* single Y impurity atom in glassy SiOₓ with x = 1.5, charge state +3, averaged over the lowest-energy site in each cell: r2SCAN (remark: this method missed its lab check; the glass is a bond-switching model) distance from Y to its nearest neighbor 2.28 Å